DFT results

decomposition of adsorbed Ir(CH2CHCH2)(CH2CHCH) to adsorbed Ir(CH2CHCH2) and adsorbed CH2CHCH on the Ir(111) surface; RPBE//rev-vdW-DF2; forward barrier Ea,fwd, referenced to the adsorbed reactant: 0.30 eV
pair of neutral Cr and Xe atoms in vacuum, lowest-energy state found, with respect to the isolated atoms; scalar-relativistic Hartree-Fock (remark: not checked against measurements); interaction energy at a separation of 1.3 Å: 59.64 eV; interaction energy at a separation of 1.4 Å: 41.88 eV; interaction energy at a separation of 1.5 Å: 29.85 eV; interaction energy at a separation of 1.6 Å: 21.18 eV; interaction energy at a separation of 1.8 Å: 10.72 eV; interaction energy at a separation of 2 Å: 5.481 eV
tetragonal SrTiO3, Mg_Ti defect, charge -1, spin 1/2, about C1 symmetry, nucleus: O with 1 Ti at 1.82 Å, 1 Mg at 2.03 Å and 3 Sr at 2.61 to 2.83 Å, 2.94 Å from the atom with the most spin; r²SCAN on HSE06 geometries (remark: this charge is never the stable one; some of the distortion may be the host's own); ¹⁷O quadrupole coupling constant: -0.86 MHz; spin-up minus spin-down electron count in the atom's Voronoi cell: 0.033 electrons
the reaction cyclo[CCHCHCHCH]* → cyclo[CCCHCHCH]* + H* on Si-terminated PtSi(011) (axes b < a < c); r²SCAN+rVV10//rev-vdW-DF2 (remark: not checked against measurements); reaction energy at infinite separation of the adsorbed species: -0.05 eV
coincidence interface of Cu(111) with Mo(110), 10:8 coincidence cell, rotation angle 5.3°, Mo strained by 0.3% and -1.7%; GGA-PBEsol (remark: the same calculation in r2SCAN missed its lab check; an idealized interface); Wad: 3.83 J/m2
hydrogen adatom layer on the aluminum-terminated NiAl(100) surface, 1.0 nm² of surface per periodic cell; rev-vdW-DF2; surface work function at 1.0 adsorbates/nm²: 4.37 eV; Bader net charge per adsorbed species (mean) at 1.0/nm²: -0.72 e; surface work function at 4.0 adsorbates/nm²: 4.86 eV; Bader net charge per adsorbed species (mean) at 4.0/nm²: -0.71 e; surface work function at 6.0 adsorbates/nm²: 5.22 eV; Bader net charge per adsorbed species (mean) at 6.0/nm²: -0.69 e
gas-phase reaction BH2Ph → BH2 + Ph; PBE0-D3(BJ) (remark: not checked against measurements); reaction enthalpy for bond cleavage at 298 K: 495.2 kJ mol⁻¹; ΔrS(298 K, 1 bar): 169 J/(mol K)
Al substituting for Ti at the coincidence interface of C54 TiSi2(001) with Ru(0001), 0.79 nm² of interface per impurity atom, 1:3 surface cell coincidence, in-plane misorientation 29.9°, Ru slab strained by 2% and 1.4%, a axis shortest and c axis longest; GGA-PBEsol (remark: the same calculation in r2SCAN missed its lab check; an idealized interface, with no sites tried inside the Ru; the conductor would break within itself first); Rice-Wang embrittlement energy per solute atom, signed negative for embrittlers and positive for cohesion enhancers, solute ending up on the Ru fracture surface: -0.44 eV
TiO2 (amorphous), reaction Ti-O + H2 → Ti-H + H-O of one molecule with one Ti-O bond, transition state for one 1.83 Å Ti–O bond chosen for a low TS energy, attacked Ti bonded to 6 O, leaving O bonded to 2 Ti with a bond angle of 146°; r²SCAN+rVV10 (remark: a learned potential made the glass; other bonds change too; reducing the cations instead may be far more favourable; the attacked bond doesn't fully break; a higher saddle may lie on the way); net Bader charge of the titanium atom under attack: 2.30 e; Bader charge of the leaving oxygen: -1.15 e; net Bader charge on the reacting molecule's attacking H: -0.41 e; Bader charge q(H) of the transferred atom: 0.48 e
Cl adsorbed on clean cubic TaN(100), coverage 5.2 nm⁻², reaction Cl(g) → Cl(surface), simulation cell with a 0.77 nm² cross-section parallel to the surface; r²SCAN+rVV10 (remark: not checked against measurements; r2SCAN+rVV10's magnetism here may be an artefact; the starting surface has a lower form); integral reaction energy at this coverage, averaged from zero coverage: -4.32 eV
TaC (Fm-3m), Pt on Ta's site; r2SCAN meta-GGA; partial charge on platinum from Bader analysis: 0.44 e; atomic magnetic moment of platinum: 0.0 μB; Ω_rel: 1.3 Å3; d_min(Pt-C): 2.25 Å
a-AlOF, ligand transfer F* + SiHCl(CH3)2 → Cl* + SiHF(CH3)2, which hands Cl to a top Al atom (originally bonded to 4 F and 2 O), simulation cell with a 1.39 nm² cross-section parallel to the surface; r²SCAN+rVV10 (remark: one site of one small amorphous model; the starting site has a lower form); zero-point energy correction to the activation barrier, relative to the adsorbed state: -0.02 eV; ZPE(TS) − ZPE(separated reactants): 0.01 eV; zero-point energy correction to the pre-reaction adsorption energy: 0.04 eV; zero-point contribution to the reaction energy with reactants and products both at infinite separation: -0.01 eV
gas-phase dissociation tBuBr⁻ (in loosely held pieces) → tBu + Br⁻, parent molecule: tert-butyl bromide; ωB97M-V//ωB97X-D3(BJ) (remark: not checked against measurements); dissociation energy D_0: 0.28 eV
a-InGaZnO4 functionalized with OH at 6.9 groups/nm², O atom (bonded to H and C; accepting an H bond from O, donating an H bond to O) of intact adsorbed HCOOH, at a coverage of 0.86/nm²; HSE06 ΔSCF on r²SCAN+rVV10 geometries (remark: its lab check passed, but had no case like this; one small patch, and a learned potential made the glass; the surface is metastable, as it has a lower form); EB(O 1s) (adsorbate-free surface E_vac = 0, calibrated to one experimental line): 538.32 eV; XPS chemical shift of O 1s from the substrate component: 3.78 eV
gas-phase reaction WOF → WO + F; a collision-limit estimate on CCSD(T)//PBE0-D3(BJ) with Lindemann falloff (remark: not checked against measurements; spin-orbit coupling is treated only roughly; a ground state's spin is unsure); lg(k_upper / s⁻¹) at 300 °C, 100 Pa of N2: -40.6
quartz (SiO2) (No. 154), Cu_i-N_O pair, charge -1, spin 1/2, about C1 symmetry, nucleus: Cu with 1 N at 1.90 Å, 1 Si at 2.31 Å and 1 O at 2.36 Å, part of the defect and with the most spin; HSE06 hybrid DFT (remark: not checked against measurements; this charge is never the stable one); e²Qq/h for ⁶³Cu: 65.7 MHz; asymmetry of the EFG tensor: 0.36